DFT results

## uncovered (111) face of rhodium, surface Rh atom (bonded to 9 Rh, and to N and Al of the adsorbate; 0.2 Å above the adsorbate-free surface's top heavy atom; one of 3 alike) beside intact adsorbed Al(NMe2)3, surface concentration Γ = 1.01 nm⁻²
r²SCAN on r²SCAN+rVV10 geometries results
net Bader charge of the rhodium atom in the ground state: -0.11 e
Bader charge on Rh in the core-hole state, including the charge of the hole: -0.18 e

## nickel disilicide (NiSi2) in Fm-3m, Rh diffusion via vacancies, replacing nickel, with a nickel-site vacancy as its partner
r²SCAN results
Bader charge on Rh at the saddle point: -0.87 e
local magnetic moment on Rh in the transition state: 0 μ_B
relaxation volume at the saddle point: 4.6 Å3
shortest Rh–Si separation in the transition-state geometry: 2.33 Å
shortest Rh–Ni separation in the transition-state geometry: 2.73 Å

## Ni2Si in Pnma, Rh on Ni's site, the lowest of the inequivalent sites
r²SCAN results
Bader charge on Rh: -0.73 e
μ(Rh): 0 μ_B
relaxation volume ΔV_rel: 4.3 Å3
shortest Rh-Si interatomic distance: 2.37 Å
shortest Rh-Ni interatomic distance: 2.60 Å

## trimolybdenum silicide (Mo3Si) in Pm-3n, Rh diffusion via vacancies, replacing molybdenum, with a molybdenum-site vacancy as its partner
r²SCAN results
Bader charge on Rh at the saddle point: -0.76 e
local magnetic moment on Rh in the transition state: 0 μ_B
relaxation volume at the saddle point: -3.4 Å3
shortest Rh–Si separation in the transition-state geometry: 2.47 Å
shortest Rh–Mo separation in the transition-state geometry: 2.55 Å